DFT results

1. Pd$_{8}$Cu$_{2}$Sb [C2/m]: r²SCAN principal EFG component V$_{zz}$ at the Cu site -0.78 ×10²¹ V/m², η$_{Q}$(Cu) 0.15, size of the Cu NMR quadrupolar coupling C$_{Q}$ 4.17 MHz, maximum copper nuclear quadrupole resonance (NQR) frequency 2.09 MHz, principal EFG component V$_{zz}$ at the Sb site -6.50 ×10²¹ V/m², η$_{Q}$(Sb) 0.79